{"compound": "Ti-Ni-Cu compound TiNi4Cu", "space_group": "#216", "system": "Hf substituting for Ti, 1 out of 4", "method": "PET-OMAD-S (machine-learned potential)", "substitution energy [eV]": -0.6}
{"compound": "A15 Cr3Ge", "system": "W substituting for Cr, 1 out of 24", "method": "r2SCAN", "substitution energy [eV]": 0.3}
{"compound": "tantalum manganese germanide (TaMn2Ge)", "space_group": "#123", "system": "Hf substituting for Ta, 1 out of 8", "method": "PBEsol", "substitution energy [eV]": 0.1}
{"compound": "calcium magnesium copper arsenide (Ca2MgCu3As4)", "space_group": "#21", "system": "Ag substituting for Cu (4-fold site), 1 out of 9", "method": "LDA", "remark": "doubtful: it includes the strain energy of another functional's geometry", "substitution energy [eV]": -0.2}
{"compound": "Mg2GeO4", "space_group": "Fd-3m", "system": "Pb substituting for Ge, 1 in 8", "method": "PBEsol", "substitution energy [eV]": 3.2}
{"compound": "Hf3Fe8Sn", "space_group": "Cm", "system": "Cu substituting for Fe (site 2 of 4), 1 in 24", "method": "MACE-MPA-0 (machine-learned potential)", "substitution energy [eV]": 0.6}
{"compound": "barium gold zinc phosphide (Ba3Au2Zn2P4)", "space_group": "#164", "system": "Ga substituting for Zn, 1 out of 8", "method": "HSE06", "remark": "doubtful: it includes the strain energy of another functional's geometry", "substitution energy [eV]": 0.6}
{"compound": "Ca-Zn-In compound CaZnIn", "space_group": "#157", "system": "Ga substituting for Zn, 1 out of 9", "method": "PET-OMat-S (machine-learned potential)", "substitution energy [eV]": -0.2}
{"compound": "Y-Ni-Ga compound YNi3Ga2", "space_group": "#191", "system": "Sc substituting for Y (6-fold site), 1 out of 6", "method": "HSE06", "substitution energy [eV]": 0.2}
{"compound": "NbCu3S3Se", "space_group": "#160", "system": "Co substituting for Cu, 1 out of 12", "method": "TM", "remark": "doubtful: it includes the strain energy of another functional's geometry", "substitution energy [eV]": 0.3}
{"compound": "lanthanum scandium indium oxide (La2ScInO6)", "space_group": "#14", "system": "Pb substituting for In, 1 out of 4", "method": "r2SCAN", "substitution energy [eV]": 3.3}
{"compound": "EuPtGe", "space_group": "P213", "system": "Sr substituting for Eu, 1 in 8", "method": "PBEsol", "substitution energy [eV]": 0.2}
{"compound": "Ti-Ta-Co-Cu compound TiTaCo3Cu", "space_group": "#160", "system": "Zr substituting for Ti, 1 out of 4", "method": "BEEF-vdW", "remark": "doubtful: it includes the strain energy of another functional's geometry", "substitution energy [eV]": -0.1}
{"compound": "Bi2OS2", "space_group": "Ibam", "system": "Pb substituting for Bi, 1 in 12", "method": "PBEsol", "substitution energy [eV]": 0.8}
{"compound": "Al3BP3As", "space_group": "#25", "system": "Si substituting for P (next to 2 Al and 2 B), 1 out of 12", "method": "r2SCAN", "substitution energy [eV]": 1.8}
{"compound": "Ag8SF6", "space_group": "R-3", "system": "O substituting for F, 1 in 12", "method": "LDA", "remark": "doubtful: it includes the strain energy of another functional's geometry", "substitution energy [eV]": 1.8}